{"formula": "anatase TiO2 co-doped with 1 La and 1 V on Ti sites per 16 formula units", "case": "most stable configuration found, fully relaxed cell, P1 symmetry, ideal anatase axes with a ≤ b", "xc": "PBEsol on r2SCAN+rVV10 geometries", "remark": "not checked against measurements", "mean Z*aa(Ti) [e]": 6.28, "site-averaged b-axis Born effective charge of titanium [e]": 6.15, "mean Born effective charge Z*cc of Ti [e]": 5.54, "mean Z*aa(V) [e]": 6.91, "site-averaged b-axis Born effective charge of vanadium [e]": 5.45, "mean Born effective charge Z*cc of V [e]": 6.29}